isolated K⁰–Ru⁰ atom pair, lowest electronic state found by scalar-relativistic r2SCAN -> highest occupied molecular orbital (HOMO) energy at r = 0.6 Å -4.03 eV, highest occupied molecular orbital (HOMO) energy at r = 0.7 Å -4.05 eV, highest occupied molecular orbital (HOMO) energy at r = 0.8 Å -4.50 eV, highest occupied molecular orbital (HOMO) energy at r = 0.9 Å -5.01 eV, highest occupied molecular orbital (HOMO) energy at r = 1 Å -5.51 eV, highest occupied molecular orbital (HOMO) energy at r = 1.1 Å -5.21 eV